At the HSE06 level, the N-N pair (N_O–N_O) in hexagonal lanthana (space group P-3m1, No. 164) (charge +3, spin 1/2, on the O site with 4 La at a mean 2.39 Å and the O site with 4 La at a mean 2.39 Å, about Ci symmetry, nucleus: La with 6 O at 2.35 to 3.04 Å and 2 N at 2.58 to 2.61 Å, 2.58 Å from the atom with the most spin, mean of 2 alike) (remark: the isotropic part lacks core polarization) shows a ¹³⁹La Fermi contact hyperfine coupling of -42.5 MHz and an anisotropic ¹³⁹La hyperfine coupling constant b (A∥ = a + 2b) of 8.66 MHz.